Calculated properties

Q: What does PBEsol ΔSCF on r2SCAN+rVV10 geometries give for an O atom (in C6H15O3Si; bonded to C and Si; one of 2 alike) of reacted Si(OEt)4 (split into C6H15O3Si (on Si) and C2H5O (on Si)) on bare Si(100), with buckled dimers (p(2×2)) (coverage 0.85 per nm²) (remark: not checked against measurements; other products may be lower)?
A: The O 1s binding energy shift vs. O bound to C and Si in gaseous Si(OEt)4 is 0.16 eV.

Q: What does r2SCAN+rVV10 give for H2O adsorbed on a full inhibitor layer of methoxytrimethylsilane (bound by SiMe3(OMe) → SiC4H11O* + ½ H2; 2.5 per nm²) on bare Ru(0001) (1.57 nm² cell) (remark: this method missed its lab check on layers' densities and losses; includes a rearrangement of the surface; some of the layer's molecules broke further as it was packed)?
A: The energy change on adsorption of the intact molecule (negative if bound) is -0.51 eV.

Task: estimate the r2SCAN+rVV10 result for the reaction Mo(CO)6 → Mo(CO)5* + CO at a full inhibitor layer of butylphosphonic acid (bound by BuPO3H2 + OH* → PC4H10O3* + H2O; 3.4 per nm²), less one molecule per cell, on OH-terminated amorphous SiO2 (4.1 OH nm⁻²) (1.45 nm² cell) (remark: not checked against measurements; from a constrained structure, not a true saddle; one patch of a glass that a learned potential made; the slab has a lower form).
Answer: saddle-point energy relative to the isolated reactants 1.42 eV, energy barrier with respect to the adsorbed state 2.28 eV and ΔETS = ETS(with inhibitor) − ETS(without inhibitor), best site on each surface 1.05 eV

Task: estimate the r2SCAN+rVV10 result for the reaction Mo(cht)(CO)3 → C10H7MoO3* + H* (by C-H scission; Mo(cht)(CO)3 = tricarbonyl(cycloheptatriene)molybdenum) at a full inhibitor layer of acetylacetone (enol) (bound by Hacac → C5H7O2* + ½ H2; 2.7 per nm²), less one molecule per cell, on clean (110) facet of W (1.48 nm² cell).
Answer: Bader charge of the reacting W atom at the transition state 0.31 e, Bader charge of the reacting C atom at the transition state -0.40 e and Bader charge of the reacting H atom at the transition state -0.11 e

Task: estimate the GGA-PBEsol result for polar orthorhombic (Pca21) Hf0.5Zr0.5O2 with La on 3.12% of the cation sites, Ga on 3.12% of the cation sites and compensating vacancies on 1.56% of the O sites (stress-free, one quasi-random Hf15Zr15LaGaO63 cell, uniform polarization reversal with the polar and spacer layers swapping roles) (remark: not checked against measurements; the band's highest image may be no saddle; another path to the same state is lower).
Answer: polarization switching barrier 87.5 meV per formula unit

Task: estimate the r2SCAN+rVV10 result for a C atom (in C10H24MoN3; bonded to N and 3 C; C-N 1.44 Å, C-C 1.53 to 1.54 Å) of the adsorbed product of the step O-H* + Mo(NtBu)2(NMe2)2 → O-Mo(NtBu)2(NMe2)* + HNMe2 on hydroxylated m-HfO2(-111) with terminal and bridging OH coverages of 2.3 and 2.3 nm⁻² (coverage 0.76 per nm²) (remark: the product may have lower forms).
Answer: height relative to the topmost heavy atom of the surface before adsorption 3.5 angstrom

Q: What does rev-vdW-DF2 give for the cyclo[CH2CH2CHCHCH] ring on Al-terminated CuAl2(001) (θ phase)?
A: The shortest adsorbate-to-substrate C–Al bond distance is 2.01 angstrom and the maximum C–C bond distance in the adsorbate is 1.56 angstrom.

Q: What does r2SCAN-D4//PBE0-D3(BJ) give for the gas-phase reaction CH3NH2 → CH2NH2 + H (remark: not checked against measurements)?
A: The reaction enthalpy at 298 K is 365.3 kJ/mol.